Computed values

hybrid DFT (HSE06) run on Sn₂Pb₂SSe₂Te (Pmmm) (remark: doubtful: it includes the strain energy of another functional's geometry) finished: ΔE_mix vs. Pmmm Pb₄SSe₂Te and Pmmm Sn₄SSe₂Te = 6.249 meV per atom
DFT (PBEsol) run on Sn₃PbSSe₂Te (Pmmm) (remark: doubtful: the cell and its end members may not have kept one structure) finished: ΔE_mix vs. Pmmm Pb₄SSe₂Te and Pmmm Sn₄SSe₂Te = -4.173 meV per atom